| crystal | system | functional | remark | initial-state indium 1s core-electron binding energy minus its mean value in the film without defects [eV] | In 1s BE shift (initial state only, same atom, defective minus pristine) [eV] |
|---|---|---|---|---|---|
| amorphous phase of In-Ga-Zn-O with 3:1:2 cation stoichiometry | In atom (neighbours O at 2.10, 2.20, 2.23, 2.24 and 2.25 Å; H at 1.96 Å; nearest metal Zn at 3.08 Å; 1.96 Å from the defect) at an O vacancy with one H 4.4 Å away (charge -1; as H on metal; the missing O was bonded to 3 In; the metals nearest to the vacant site are In at 1.5 Å, In at 2.2 Å, Ga at 2.5 Å, In at 2.7 Å and In at 3.5 Å) | DFT (r2SCAN) | not checked against measurements; a learned potential made the glass; it may ionize in a larger cell; metals trap two of the electrons, and in HSE06 such forms are almost never as stable as charge +1; includes a lasting rearrangement of the glass; without the cell's charged background, about 0.2 eV higher per unit of positive charge; with the core hole its sign may differ | 0.10 | 0.37 |
| amorphous ternary oxide containing indium and gallium in a mole ratio of 3 to 1 | In atom (bonded to 5 O; to 6 O without the defect; 2.47 Å from the defect) at an O vacancy holding two H (charge +2; as one H on metal and a hydroxyl; the missing O was bonded to 4 In; nearest metals In at 2.2 Å, In at 2.2 Å, In at 2.2 Å, In at 2.7 Å and In at 3.8 Å) | DFT (r2SCAN) | not checked against measurements; a learned potential made the glass; without the cell's charged background, about 0.2 eV higher per unit of positive charge; with the core hole its sign may differ | 0.30 | 0.37 |